Calculated properties

* Al3Ru2 [P-3m1, no. 164]: r2SCAN+rVV10 calculated Eg 0.00 eV
* F6InSb [C2/m, no. 12], +2.25% shear strain between [100] and [010]: HSE06 (remark: doubtful: the cells may differ in a second way, such as a distortion that only some of them made, so their differences needn't come from the stated change) calculated Eg 4.33 eV
* ordered Mg0.25Hg0.75Te [P-4m2, no. 115]: HSEsol calculated Eg 0.54 eV
* PtSeTe [C2/m], +2.25% shear strain between [010] and [001]: r2SCAN+D3(BJ) calculated Eg 0.00 eV